When PdCo2RhO6 (R3) (R3 atomic arrangement with 100% mixed pairs) is calculated with SOGGA11, the largest spin moment on one atom is 0.401 μB.
We ran M06-2X on AlSiSb (P3m1) (-1.5% biaxial strain in the (11-20) plane) and found that its computed band gap is 2.43 eV.